Simulation summary

α-Al2O3 (space group R-3c), Ca on Al's site next to Hf on Al's site, charge -1, spin 1/2, about C3 symmetry, nucleus: Ca with 6 O at 2.09 to 2.29 Å, part of the defect, 2.83 Å from the atom with the most spin
functional: DD-PBE0 on HSE06 geometries
calcium-43 NQCC: -4.09 MHz
net spin within the atom's Voronoi cell: 0.055 electrons

SiO2(101) surface (α-cristobalite) bearing 4.9 OH/nm² as single silanols, reaction O-WCl4* + H2O2 → O-WCl3(OOH)* + HCl (co-reactant's ligand exchange; following O-H* + WCl5 → O-WCl4* + HCl; the grafted W is bonded to one O and one OH of the surface), 1.63 nm² supercell
functional: r2SCAN+rVV10
W-O bond length of the newly formed bond in the product: 1.93 Å
H-O bond length of the newly formed bond in the product: 0.96 Å

GaN(0001) with 75% of the surface Ga atoms terminated by OH and 25% by H2O, after adsorption of 1.0 HF/nm², 1.05 nm² supercell
functional: r2SCAN+rVV10
remark: a rebuilt layer, which a real surface needn't reach; the polar slab has an unscreened field; the starting surface has a lower form
lowest unoccupied eigenvalue of the upper half of the slab, aligned to the vacuum level: -3.53 eV

bare HfO2(-111) slab of the monoclinic polymorph, reaction WF5* → WF4* + F* (further dissociation; following WF6 → WF5* + F*; the grafted W is bonded to two O of the surface), 1.31 nm² supercell
functional: r2SCAN+rVV10
remark: the saddle may be that of another motion
Bader atomic charge Q(O) of the reacting atom in the transition-state structure: -1.35 e
Bader atomic charge Q(W) of the reacting atom in the transition-state structure: 3.24 e
Bader atomic charge Q(F) of the reacting atom in the transition-state structure: -0.71 e

a-Ga-Zn-O (cation ratio Ga:Zn = 5:1), Ga atom (with a share of the trapped electrons; neighbours O at 1.92, 1.95 and 1.96 Å; nearest metal Zn at 2.43 Å; 3.13 Å from the defect) at interstitial H (charge -1; as a hydroxyl; nearest metals Ga at 2.3 Å, Ga at 2.4 Å, Ga at 2.6 Å, Zn at 2.7 Å and Ga at 3.1 Å)
functional: r2SCAN meta-GGA
remark: not checked against measurements; a learned potential made the glass; metals trap two of the electrons; without the cell's charged background, about 0.2 eV higher per unit of positive charge; with the core hole its sign may differ
initial-state Ga 1s core-level binding energy shift relative to the Ga average in the defect-free film: -0.16 eV
initial-state Ga 1s core-level binding energy shift relative to the same atom in the defect-free structure: -0.49 eV

surface step MoCl4* + SiH3* → MoCl3* + SiH3Cl* at MoSi2(110) in its tetragonal phase with mixed Mo/Si termination
functional: optB88-vdW//rev-vdW-DF2
remark: the same calculation in rev-vdW-DF2 missed its lab check
barrier height from the separately adsorbed reactants: 0.78 eV

CH3CH(CH3)OH(ad) → CH3C(CH3)OH(ad) + H(ad) on Cp/Rh(111) (Cp precoverage 1.9 × 10¹⁴ cm⁻²), supercell area of 1.57 nm²
functional: harmonic transition-state theory on optB88-vdW//rev-vdW-DF2
remark: the same calculation in rev-vdW-DF2 missed its lab check on clean surfaces' barriers; any barrier to entering the layer is left out; may be too fast, as any rise to the separated fragments isn't counted
log10 of the reactive sticking coefficient at 300 °C, neglecting site blocking by the layer: -3.1

reaction AlI3* → AlI2* + I* on Al-terminated θ-CuAl2(001) precovered with 2.2 dmap per nm², 1.83 nm² cell, dmap: 1-dimethylamino-2-propoxide
functional: optB88-vdW//rev-vdW-DF2
remark: the same calculation in rev-vdW-DF2 missed its lab check on clean surfaces' barriers; the surface itself rearranges; the clean surface's cell may differ in width; the clean surface's value is doubtful
change in apparent activation energy relative to the clean surface, both measured from the gas phase: 0.02 eV

monoclinic zirconium(IV) oxide (space group P21/c, monoclinic), Ni_Zr, charge -2, spin 1, about C1 symmetry, nucleus: Ni with 5 O at 1.98 to 2.27 Å, part of the defect and with the most spin
functional: HSE06 hybrid DFT
remark: transition-metal guests' couplings missed their lab check; much of the isotropic part may be the PAW potential's error; the orbital term is left out, and may be large
A_iso(⁶¹Ni): 72.2 MHz

4H-SiC (space group P63mc), Mg on Si's site next to Si on C's site, on the hexagonal site of Si and the quasi-cubic site of C, net spin 1 μB at charge +1 and 0 μB at charge 0, in a metastable form at charge 0
functional: HISS
remark: it has rearranged away from the named sites; one charge is never the lowest (negative U); such values missed their lab check
Eem for electron capture at q = +1 (vertical, if radiative): 1.73 eV
vertical electron photoionization energy of the defect in charge state 0: 3.27 eV
Eem^vert (h⁺ capture, initial q = 0): 0.41 eV
Franck-Condon photoionization energy for hole release from charge +1: 1.95 eV

N at the Σ7(321)[-111] symmetric tilt GB in bcc W, solute coverage of 1.06 nm⁻²
functional: RPBE
remark: the same calculation in r2SCAN missed its lab check
impurity segregation energy at its preferred segregation site, relative to its preferred site in bulk tungsten (negative if bound): -2.14 eV

WSi2 (space group I4/mmm), Y on Si's site, rich limits set by the pure elements or spontaneous vacancies, ignoring other compounds
functional: r2SCAN meta-GGA
remark: not checked against measurements; may not be converged with the cell's size
Y impurity formation energy in the W-rich limit, referenced to bulk Y: 3.11 eV
Y impurity formation energy in the Si-rich limit, referenced to bulk Y: 3.57 eV

Ge(100)-(2×1), with one Cl on each dimer atom, after adsorbing 6.3 O per nm², reaction O(g) → O(surface), 1.28 nm² cell
functional: RPBE//r2SCAN+rVV10
remark: r2SCAN+rVV10 missed its lab check on metals; a rebuilt layer, which a real surface needn't reach
average ΔE of reaction over the coverage range from zero to the present coverage: -4.84 eV

reaction Al(N(CH3)2)3* → Al(N(CH3)2)2* + N(CH3)2* on Al-terminated RuAl(100) precovered with 2.5 (Cp) per nm², supercell area of 1.61 nm²
functional: rev-vdW-DF2
remark: this method missed its lab check on clean surfaces' barriers; it binds differently on the clean surface
change in apparent activation energy relative to the clean surface, both measured from the gas phase: 2.15 eV

binding of SO4²⁻ to [Co(SO4)(H2O)5]⁺ in water to give [Co(SO4)2(H2O)4]⁻ and H2O, ligand, in any protonation state: sulfate
functional: LC-ωPBE-D3(BJ)/SMD//B3LYP-D4 with no outer waters
remark: the same calculation in ωB97M-V/SMD missed its lab check; the method's mean absolute error on like measurements is 10.4 log units
decadic logarithm of the complexation constant at 25 °C: 15.4

HCOOH adsorbed on the (10-15) face of ruthenium with an existing adlayer of 1.8 acac/nm², 1.69 nm² cell, acac: acetylacetonate
functional: r2SCAN+rVV10//rev-vdW-DF2
remark: the same calculation in rev-vdW-DF2 missed its lab check on clean surfaces
adsorption energy E_ads (negative = bound): -1.86 eV

the reaction Ir(C2H4)2(acac)* → Ir(C2H4)2* + acac* on Ir(111) precovered with 2.5 acac per nm², 1.61 nm² cell, acac: acetylacetonate
functional: r2SCAN+rVV10//rev-vdW-DF2
remark: the same calculation in rev-vdW-DF2 missed its lab check on clean surfaces' barriers; the barrier may be far too high, as the path may not begin at the reactant's lowest pose; it binds differently on the clean surface
change in apparent activation energy relative to the clean surface, both measured from the gas phase: 2.62 eV

elemental silicon-I, I_Si, net charge: +2, unpaired electrons: 1
functional: DFT (PBEsol)
remark: from a small supercell, whose images affect the defect strongly
on-site IFC of I (softest axis): 3.5 eV/Å²
on-site force constant of I along the intermediate principal axis: 3.5 eV/Å²
maximum principal value of the onsite force-constant tensor Φii of the iodine atom: 4.2 eV/Å²

wurtzite zinc monoxide (space group P63mc, hexagonal), nearest-neighbor Si_Zn–Ag_Zn pair, charge +2, spin 1/2, about C1 symmetry, nucleus: Ag with 3 O at 2.06 to 2.13 Å, part of the defect and with the most spin
functional: r2SCAN on HSE06 geometries
net spin within the atom's Voronoi cell: 0.345 electrons

the gas-phase dissociative electron attachment e⁻ + YCl2(OtBu) → YCl(OtBu)⁻ + Cl
functional: PBE0-D3(BJ)//ωB97X-D3(BJ)
remark: not checked against measurements
thermochemical threshold at 0 K: 4.21 eV

wurtzite aluminium nitride (space group P63mc, hexagonal), nearest-neighbor V_Al–Sc_Al pair, lowest-energy structure taken separately for each charge
functional: DD-r2SCAN
remark: not checked against measurements
lowest principal value of the elastic dipole tensor for q = -3, EF = E_VBM (positive = expansive): -14.7 eV
P2 (principal elastic dipole components ordered P1 ≤ P2 ≤ P3, positive = expansive), q = -3, EF = E_VBM: 34.5 eV
highest elastic dipole principal value for the defect with charge -3, Fermi level at the top of the valence band (expansion positive): 37.1 eV

Si–N bond-breaking reaction of the SiCN model cluster Si(CH3)(NH2)2-NHSiH3 with HF and H3PO4 in water, 3 additional explicit water molecules, 1 M preassociated etchant, associative pathway
functional: r2SCAN-D4/SMD//B3LYP-D4
remark: this method missed its lab check; probably overstates the barrier, as another protonated group would leave first; another of the molecules may react from a side branch more easily; ωB97M-V's Si-N barriers are far below those from measured etch rates
effective activation Gibbs energy at 25 °C (maximum rise above the lowest preceding minimum, reactants included): 40.1 kJ mol⁻¹
log10 of the Eyring rate constant per bond (s⁻¹) at 25 °C and 1 M preassociated etchant: 5.8

Si-Si bond-breaking attack of OH⁻(aq) on the SiH(SiH3)F-SiH3 cluster model of silicon, extra explicit waters: 3, etchant: 1 M, mechanism: associative
functional: ωB97M-V/SMD//B3LYP-D4
remark: this method missed its lab check
first transition-state Gibbs energy referenced to infinitely separated reactants (silicon–oxygen bond formation and 2 hydrogen transfers, 25 °C): 30.0 kJ mol⁻¹

HfO2(-111) (monoclinic, fluorinated surface, 18.3 F/nm²), reaction Hf(acnac)2* + F* + Hacnac(g) → Hf(acnac)3* + HF(g) (acnac = 4-iminopent-2-en-2-olate) at a top Hf atom (originally bonded to 6 F; already out on the surface, 6.3 Å from its lattice site), rebuilt surface, 1.31 nm² simulation cell
functional: HSE06-D3(BJ)//r2SCAN+rVV10
remark: not checked against measurements; crowded by its periodic images; includes a rearrangement of the surface; the surface has many rebuilt forms, and lower ones may exist; the surface is metastable, as it has a lower form
reaction energy for uptake of the ligand: 0.47 eV